DFT results

Q: What does DFT-PBEsol give for Ga3Sb2As (space group P3m1) (+1.5% biaxial strain in the (0001) plane)?
A: The a-axis lattice constant is 4.291 angstrom, the length of lattice vector c is 10.27 angstrom, the crystallographic density D_x is 5.348 g cm⁻³, the average distance from each atom to its closest neighbor is 2.570 angstrom, the d_min(As–first shell) is 2.470 angstrom and the longest As–neighbour distance in the first coordination sphere is 2.578 angstrom.

Task: estimate the DFT-PBEsol result for GaN₃Sc₂ (space group Immm) (uniaxial [100] strain of +2.4%).
Answer: a-axis lattice constant 3.186 angstrom, unit cell dimension b 4.427 angstrom, length of lattice vector c 9.211 angstrom, crystallographic density D_x 5.155 g cm⁻³, average distance from each atom to its closest neighbor 2.198 angstrom and d_min(Ga–first shell) 2.189 angstrom

Q: What does DFT-PBE give for cubic rubidium fluosilicate (space group Fm3̄m)?
A: The a-axis lattice constant is 8.638 angstrom, the crystallographic density D_x is 3.225 g cm⁻³ and the average distance from each atom to its closest neighbor is 2.023 angstrom.
Experiment gives it a = 8.45 Å (K2PtCl6 type) and a density of 3.33 g/cm³.

Q: What does DFT-PBE give for HfMoN2 (space group P-6m2) (-3% uniaxial strain along [1-100])?
A: The a-axis lattice constant is 2.899 angstrom, the length of lattice vector c is 5.854 angstrom, the crystallographic density D_x is 11.56 g cm⁻³, the average distance from each atom to its closest neighbor is 2.182 angstrom, the d_min(N–first shell) is 2.145 angstrom and the longest N–neighbour distance in the first coordination sphere is 2.321 angstrom.